First-principles data

Q: What does HISS give for a V_O–H complex near the a-SiO2/β-Ga2O3(-201) interface (1.0 Å into the β-Ga2O3 from interface 1) (remark: one site in one model; a metastable level in HSE06; the passivant doesn't stay bonded at the defect; the defect moves or rebonds away from this site; its depth differs with its charge; the same calculation in HSE06 missed its lab check)?
A: The charge transition level (CTL) +2/+1 with the β-Ga2O3 VBM set to zero is 2.87 eV.

Q: What does r2SCAN meta-GGA give for interstitial O close to the a-Al2O3/(-201)-oriented β-Ga2O3 interface (4.2 Å into the β-Ga2O3 from interface 1, bonded to 2 O at charge +2, bonded to 3 Ga at charge -2) (remark: one site in one model; a metastable level in HSE06; not converged with the cell's size; the same calculation in HSE06 missed its lab check)?
A: The charge transition level (CTL) -1/-2 with the β-Ga2O3 VBM set to zero is 1.97 eV.